Computed values

| Formula | Space group | Case | Functional | Result | lab value |
|---|---|---|---|---|---|
| Sn₂AuCs₂ | #82 | - | r2SCAN | density 4.59 g/cm³; energy above competing phases 74 meV/atom; cohesive energy 2.61 eV/atom | - |
| 2H-NbLiSe₂ | - | - | r2SCAN | density 5.87 g/cm³; energy above competing phases -28 meV/atom; cohesive energy 4.51 eV/atom | - |
| Co₂CsSe₂ | #139 | - | r2SCAN | density 5.81 g/cm³; energy above competing phases 68 meV/atom; cohesive energy 3.65 eV/atom | - |
| Ba(OH)F·H₂O | #8 | - | r2SCAN+rVV10 | density 4.29 g/cm³; cohesive energy 4.27 eV/atom | - |
| LuGd₂H₃S₃ | #187 | - | r2SCAN | density 7.17 g/cm³; energy above competing phases 18 meV/atom; cohesive energy 4.85 eV/atom | - |
| Ni₃CoTmB₄ | #11 | non-spin-polarized | PBE | density 8.44 g/cm³; states at Fermi level 0.56 per eV per atom | - |
| alpha-Mn₂GeO₄ | - | - | r2SCAN | density 4.84 g/cm³; cohesive energy 5.00 eV/atom | density 4.79 g/cm³ (α, olivine type, X-ray density) |
| P₃N₅H₄Br₆ | #8 | - | r2SCAN+D4 | density 2.92 g/cm³; energy above competing phases 87 meV/atom | - |
| MnSrH₈ | #137 | - | PBE | density 2.87 g/cm³; energy above competing phases 60 meV/atom; cohesive energy 2.50 eV/atom | - |
| TlNd | #63 | - | PBE | density 9.14 g/cm³; energy above competing phases 39 meV/atom; states at Fermi level 1.15 per eV per atom | - |
| AuRbSe | #63 | - | r2SCAN+rVV10 | density 6.40 g/cm³; energy above competing phases -43 meV/atom; cohesive energy 3.26 eV/atom | - |
| ZnCo | #123 | - | r2SCAN | density 8.55 g/cm³; cohesive energy 3.09 eV/atom; states at Fermi level 0.35 per eV per atom | - |
| Zr2CO2 | R-3m | - | r2SCAN+rVV10 | density 5.53 g/cm³; cohesive energy 7.54 eV/atom | - |
| NbAg₂KS₄ | #28 | - | r2SCAN+rVV10 | density 3.50 g/cm³; energy above competing phases 32 meV/atom; cohesive energy 4.12 eV/atom | - |
| Mn₂O₄H | #4 | - | r2SCAN+U+rVV10 | density 4.78 g/cm³; energy above competing phases 33 meV/atom; states at Fermi level 0.15 per eV per atom | - |
| WLi₂O₄ | #227 | - | r2SCAN | density 5.78 g/cm³; energy above competing phases 19 meV/atom; cohesive energy 5.62 eV/atom | - |